Computed values

[PET-OMat-S (machine-learned potential)] Co₃Ge₂SeS in R3m, no. 160 (remark: doubtful: the cell and its end members may not have kept one structure): alloy formation enthalpy from the R3̄m parent compounds Co₃Ge₂Se₂ and Co₃Ge₂S₂ = -0.631 meV atom⁻¹